When the (100) facet of SnPdAu₂ (I4̄m2) (t_film = 8.2 Å) is calculated with r2SCAN, the surface energy σ is 0.94 J m-2. When the (110) facet of SnAgMg (F4̄3m) (t_film = 9.1 Å) is calculated with r2SCAN, the surface energy σ is 0.85 J m-2. When the (001) facet of Au₆RhZr₂ (C2/m) (t_film = 18.7 Å) is calculated with PET-OMat-S (machine-learned potential), the surface energy σ is 1.43 J m-2. When the (100) facet of NiIrBaSi₂ (I4̄m2) (t_film = 6.0 Å) is calculated with PBEsol, the surface energy σ is 1.27 J m-2.